First-principles data

Calculations on a two-dimensional structure of SnSSe (P2/m) (5 monolayers) with PBE+D3(BJ) yield a me* of 0.51 mₑ.
Calculations on Cs2PdF6 (Fm-3m) with PBEsol yield a me* of 3.14 mₑ.